DFT results

With r2SCAN meta-GGA, we obtain for Au5Zn2In (Cmmm, #65) an electrons per atom (filled shells, Au 5d) of 9.7, a band centre from the Fermi level (filled shells, Au 5d) of -4.93 eV, an electrons per atom (filled shells, Zn 3d) of 10, a band centre from the Fermi level (filled shells, Zn 3d) of -7.87 eV, an electrons per atom (filled shells, In 5s) of 1.3 and a band centre from the Fermi level (filled shells, In 5s) of -6.17 eV. Calculations on h-boron nitride (P63/mmc, #194) with r²SCAN+rVV10 yield an electrons per atom (filled shells, B 2p) of 1.3, a band centre from the valence band top (filled shells, B 2p) of -4.24 eV, an electrons per atom (filled shells, N 2p) of 4.2 and a band centre from the valence band top (filled shells, N 2p) of -4.20 eV.